crystal  space group  functional  Br-site bond distance averaged over the first neighbor shell [angstrom]
PtTaBr<sub>6</sub>  #12  r2SCAN+rVV10  2.513
CBr<sub>4</sub> (tetrabromomethane)  #15  r2SCAN+D3(BJ)  1.945
CH<sub>3</sub>Br  #14  rVV10  1.982